Simulation summary

Calculations on monoclinic GeCSi2O8 (No. 5) with PBE yield a hole effective mass (harmonic mean over directions) of 2.790 mₑ and a ΔE_mix vs. C2221 GeSiO4 and C2221 CSiO4 of 27.96 meV/atom.
Calculations on a free-standing 2D crystal of orthorhombic Ge2PBr (No. 31) (1-layer slab) with rev-vdW-DF2 yield a hole effective mass (harmonic mean over directions) of 0.529 mₑ.
With PBE, we obtain for rhombohedral AlBiLa2O6 (No. 148) a hole effective mass (harmonic mean over directions) of 2.034 mₑ, an isotropic shear modulus μ (Hill approximation) of 43.69 GPa, a Hill Young's modulus EH of 116.8 GPa, a C11 of 230.7 GPa, a C12 of 103.3 GPa and a C13 of 58.44 GPa.
Calculations on SnGeSi2O8 (C2) with vdW-DF2 yield a hole effective mass (harmonic mean over directions) of 3.111 mₑ and a ΔE_mix vs. C2221 GeSiO4 and C2221 SnSiO4 of 1.250 meV/atom.
With LDA, we obtain for LiGaSe2 (I-42d) a hole effective mass (harmonic mean over directions) of 0.420 mₑ.
With PBEsol, we obtain for monoclinic Co2SbAsS2 (No. 4) a hole effective mass (harmonic mean over directions) of 0.481 mₑ and a ΔE_mix vs. P213 CoSbS and P213 CoAsS of 26.28 meV/atom.
With r²SCAN+D3(BJ), we obtain for orthorhombic ordered WS0.5Se1.5 (No. 26) a hole effective mass (harmonic mean over directions) of 0.778 mₑ.
With PBE+D3(BJ), we obtain for Hf2Sn2Se7S (Cm) a hole effective mass (harmonic mean over directions) of 0.652 mₑ and a ΔE_mix vs. P3m1 HfSnS4 and P3m1 HfSnSe4 of -8.358 meV/atom.
With PBEsol, we obtain for triclinic BPS3O (No. 1) (remark: doubtful) a hole effective mass (harmonic mean over directions) of 0.983 mₑ.
Calculations on rhombohedral Al2InScO6 (No. 146) with PBE yield a hole effective mass (harmonic mean over directions) of 2.115 mₑ, an isotropic shear modulus μ (Hill approximation) of 95.26 GPa, a Hill Young's modulus EH of 241.6 GPa, a highest Gamma-point phonon wavenumber of the calculated cell of 665.5 cm⁻¹, a ΔE_mix vs. R3c ScAlO3 and R3c InAlO3 of 4.529 meV/atom and a Poisson's ratio from the Hill-averaged bulk and shear moduli of 0.268.
Calculations on trigonal SnSi5 (No. 156) with GLLB-SC yield a hole effective mass (harmonic mean over directions) of 0.207 mₑ.
With PBEsol+D3(BJ), we obtain for a free-standing 2D crystal of monoclinic Bi2SeS2 (No. 6) (1-layer slab) a hole effective mass (harmonic mean over directions) of 0.719 mₑ.
With GLLB-SC, we obtain for Sn2S3Se (Cm) (remark: doubtful) a hole effective mass (harmonic mean over directions) of 0.794 mₑ.
Calculations on triclinic ZnMgGeSiN4 (No. 1) with LDA (remark: doubtful: the cell isn't fully relaxed) yield a hole effective mass (harmonic mean over directions) of 1.273 mₑ and a ΔE_mix vs. P21 Zn2GeSiN4 and P21 Mg2GeSiN4 of -3.338 meV/atom.
Calculations on a free-standing 2D crystal of monoclinic ordered Hf0.8Zr0.2Se2 (No. 12) (1-layer slab) with PBE+D3(BJ) yield a hole effective mass (harmonic mean over directions) of 0.174 mₑ.
Calculations on tetragonal InAlGa8As10 (No. 81) with PBEsol yield a hole effective mass (harmonic mean over directions) of 0.072 mₑ and a ΔE_mix vs. I-4 Ga4AlAs5 and I-4 Ga4InAs5 of 1.804 meV/atom.
Calculations on monoclinic HfGeSi4N8 (No. 6) with PBEsol yield a hole effective mass (harmonic mean over directions) of 1.273 mₑ.
Calculations on a sheet of ZrSSe (P3m1) (5 layers) with rev-vdW-DF2 yield a hole effective mass (harmonic mean over directions) of 0.215 mₑ.
With PBEsol, we obtain for triclinic Zn10S6TeSe3 (No. 1) a hole effective mass (harmonic mean over directions) of 0.318 mₑ and a ΔE_mix vs. C2 Zn5S3Se2 and C2 Zn5S3Te2 of 3.470 meV/atom.
With PBEsol, we obtain for tetragonal ZnTl2GeSe4 (No. 121) (remark: doubtful: the gap is so narrow that the bands may be inverted) a hole effective mass (harmonic mean over directions) of 0.485 mₑ.
Calculations on monoclinic ordered Bi2S1.5Se1.5 (No. 12) with PBE+D3 (remark: doubtful: the gap is so narrow that the bands may be inverted) yield a hole effective mass (harmonic mean over directions) of 0.151 mₑ.
With PBE, we obtain for monoclinic PbBaSO5 (No. 8) a hole effective mass (harmonic mean over directions) of 2.500 mₑ and a ΔE_mix vs. C2/m Pb2SO5 and C2/m Ba2SO5 of -44.97 meV/atom.
With PBEsol, we obtain for rhombohedral Zn2Cd3S3Se2 (No. 160) a hole effective mass (harmonic mean over directions) of 0.305 mₑ.
Calculations on La4S5O (Cm) with PBE yield a hole effective mass (harmonic mean over directions) of 0.727 mₑ, an isotropic shear modulus μ (Hill approximation) of 23.65 GPa, a Hill Young's modulus EH of 63.00 GPa, a Poisson's ratio from the Hill-averaged bulk and shear moduli of 0.332 and an aggregate compressional wave velocity VP of 4.463 km/s.